We ran PBEsol on Li2PtH2 [Immm] and found that its smallest principal value of the phonon-limited resistivity tensor at 300 K with spin-orbit coupling (SOC) is 4.30 μΩ·cm, its resistivity anisotropy ρ_max/ρ_min with SOC is 21.85, its phonon contribution to the resistivity at 77 K (Ziman formula, spin-orbit effects included) is 1.04 μΩ·cm, its phonon-limited TCR at 300 K with SOC is 0.455 % per K, its Drude electron collision time at 300 K with spin-orbit effects included is 40.8 fs and its PBEsol+SOC intraband plasma frequency is 4.00 eV. When ScWTcOs [F-43m] is calculated with PBEsol, the smallest principal value of the phonon-limited resistivity tensor at 300 K with spin-orbit coupling (SOC) is 9.89 μΩ·cm, the resistivity anisotropy ρ_max/ρ_min with SOC is 1, the phonon contribution to the resistivity at 77 K (Ziman formula, spin-orbit effects included) is 1.24 μΩ·cm, the phonon-limited TCR at 300 K with SOC is 0.376 % per K, the Drude electron collision time at 300 K with spin-orbit effects included is 45.5 fs and the PBEsol+SOC intraband plasma frequency is 3.30 eV. We ran PBEsol on Li2PdPtH2 [Pmmm] and found that its smallest principal value of the phonon-limited resistivity tensor at 300 K with spin-orbit coupling (SOC) is 2.48 μΩ·cm, its resistivity anisotropy ρ_max/ρ_min with SOC is 2.28, its phonon contribution to the resistivity at 77 K (Ziman formula, spin-orbit effects included) is 0.49 μΩ·cm, its phonon-limited TCR at 300 K with SOC is 0.504 % per K, its Drude electron collision time at 300 K with spin-orbit effects included is 24.2 fs and its PBEsol+SOC intraband plasma frequency is 7.30 eV. When NiPtInSb [P3m1] is calculated with PBEsol, the smallest principal value of the phonon-limited resistivity tensor at 300 K with spin-orbit coupling (SOC) is 6.71 μΩ·cm, the resistivity anisotropy ρ_max/ρ_min with SOC is 3.26, the phonon contribution to the resistivity at 77 K (Ziman formula, spin-orbit effects included) is 1.63 μΩ·cm, the phonon-limited TCR at 300 K with SOC is 0.351 % per K, the Drude electron collision time at 300 K with spin-orbit effects included is 14.6 fs and the PBEsol+SOC intraband plasma frequency is 6.20 eV.